Computed values

With rev-vdW-DF2, we obtain for SiH₂ adsorption on Si-terminated MnP-type RhSi(011), axes ordered b < a < c a shortest Si–Rh bond length between adsorbate and surface of 2.37 Å and an intramolecular Si–H bond length of the adsorbed species of 1.50 Å.
Calculations on SiH2F adsorbed on Rh(211) with rev-vdW-DF2 (remark: a bond is so stretched that an adsorbate may be little more than its pieces; some starts fell apart, so it may be short-lived) yield a shortest Si–Rh bond length between adsorbate and surface of 2.32 Å, a shortest H–Rh bond length between adsorbate and surface of 1.63 Å, an intramolecular F–Si bond length of the adsorbed species of 1.63 Å and an intramolecular Si–H bond length of the adsorbed species of 1.49 Å.